Formula  Symmetry  Functional  Result
ZrPd6Te  No. 123  r2SCAN  DOS at the Fermi level (SOC included) 0.53 per eV per atom
Ta6PdAu  Pm-3  r2SCAN  DOS at the Fermi level (SOC included) 1.38 per eV per atom
Mg2Ir3Sn  No. 65  r2SCAN  DOS at the Fermi level (SOC included) 0.20 per eV per atom
VPd3Pt4  No. 139  r2SCAN  DOS at the Fermi level (SOC included) 1.19 per eV per atom
ZrTa14Nb  No. 65  r2SCAN  DOS at the Fermi level (SOC included) 1.38 per eV per atom; E_coh with spin-orbit coupling 7.28 eV/atom
Zr3Cu4Sn6  No. 139  r2SCAN  DOS at the Fermi level (SOC included) 0.27 per eV per atom
RaNiH4  No. 63  r2SCAN  DOS at the Fermi level (SOC included) 0.03 per eV per atom
ordered Sr0.25Ca0.75Pt2  No. 160  r2SCAN  DOS at the Fermi level (SOC included) 0.66 per eV per atom
ScIr5  No. 65  r2SCAN  DOS at the Fermi level (SOC included) 0.77 per eV per atom; E_coh with spin-orbit coupling 6.42 eV/atom
Cr3Rh4Ir  No. 139  r2SCAN  DOS at the Fermi level (SOC included) 0.79 per eV per atom; E_coh with spin-orbit coupling 4.90 eV/atom
Ba4CuAu  No. 14  r2SCAN  DOS at the Fermi level (SOC included) 0.90 per eV per atom
Mn2CoSb  No. 44  r2SCAN  DOS at the Fermi level (SOC included) 0.58 per eV per atom
Pd9PtAl2  No. 123  r2SCAN  DOS at the Fermi level (SOC included) 0.82 per eV per atom
NiPtGe2  No. 11  r2SCAN  DOS at the Fermi level (SOC included) 0.38 per eV per atom
Bi2PtIrO8  No. 10  r2SCAN  DOS at the Fermi level (SOC included) 0.19 per eV per atom
Dy4BIBr4  No. 12  r2SCAN+rVV10  DOS at the Fermi level (SOC included) 0.38 per eV per atom